Calculated properties

* rhombohedral KLuTa6Cl18 (space group No. 146): r2SCAN meta-GGA shortest Ta–Cl distance 2.45 Å, shortest Lu–Cl distance 2.58 Å, shortest K–Cl distance 3.46 Å
* tetragonal Ca2Pt3AgGe4 (space group No. 115): r2SCAN meta-GGA shortest Pt–Ge distance 2.45 Å, shortest Ag–Ge distance 2.57 Å, shortest Ca–Ge distance 3.30 Å
* La4SiPTe2 (space group P2/m): r2SCAN+rVV10 shortest La–P distance 3.03 Å, shortest La–Si distance 3.03 Å, shortest La–Te distance 3.28 Å
* cubic TiMnPtGa (space group No. 216): r2SCAN meta-GGA shortest Mn–Ga distance 2.67 Å, shortest Ti–Mn distance 2.67 Å, shortest Ti–Pt distance 2.67 Å
* orthorhombic Ba4Y2Cu6O13 (space group No. 69): r2SCAN meta-GGA shortest Cu–O distance 1.81 Å, shortest Y–O distance 2.37 Å, shortest Ba–O distance 2.70 Å
* C16H20Mo6N6NiO22 (space group P-1): r2SCAN+rVV10 shortest Ni–O distance 1.97 Å
* C24H24FeN6O2Se2 (space group P-1): r2SCAN+rVV10 shortest H–O distance 1.01 Å, shortest H–C distance 1.08 Å, shortest N–C distance 1.18 Å, nearest-neighbour spacing d(C–C) 1.38 Å, shortest C–Se distance 1.77 Å, shortest N–Fe distance 2.05 Å
* triclinic Cu3Co3Te2O16 (space group No. 1): r2SCAN+U shortest Co–O distance 1.80 Å, shortest Cu–O distance 1.84 Å, shortest Te–O distance 1.87 Å
* Na3U2NpN6 (space group C2/m): r2SCAN meta-GGA shortest U–N distance 2.24 Å, shortest Np–N distance 2.27 Å, shortest Na–N distance 2.65 Å
* rhombohedral Nb2InB (space group No. 166): r2SCAN meta-GGA shortest Nb–B distance 2.24 Å, shortest Nb–In distance 3.06 Å
* tetragonal La2Au2In (space group No. 127): r2SCAN meta-GGA nearest-neighbour spacing d(Au–Au) 2.92 Å, shortest La–Au distance 3.05 Å, shortest Au–In distance 3.23 Å
* Nb2W5 (space group R-3m): r2SCAN meta-GGA nearest-neighbour spacing d(W–W) 2.69 Å, shortest Nb–W distance 2.77 Å
* tetragonal Sr2Pd5As2 (space group No. 123): r2SCAN meta-GGA shortest Pd–As distance 2.44 Å, shortest Sr–Pd distance 3.00 Å
* monoclinic ScPd8Cu2 (space group No. 12): r2SCAN meta-GGA shortest Pd–Cu distance 2.63 Å, shortest Sc–Pd distance 2.72 Å
* Ag5TeSe6 (space group C2/m): r2SCAN meta-GGA shortest Ag–Se distance 2.64 Å, shortest Te–Se distance 2.80 Å
* hexagonal Sc4AlSnN2 (space group No. 187): r2SCAN meta-GGA shortest Sc–N distance 2.21 Å, shortest Sc–Al distance 3.03 Å, shortest Sc–Sn distance 3.08 Å